DFT results

| Crystal | Functional | Thermal trap depth (1st electron) [eV] | Optical trap depth of the first electron [eV] | Correlation energy U of the defect center [eV] | E_binding [eV] |
|---|---|---|---|---|---|
| fourfold vacancy in polar HfO2 at Δμ(O) = −4.5 eV | r2SCAN (Freysoldt) | 2.31 | 3.47 | 0.278 | 0.000 |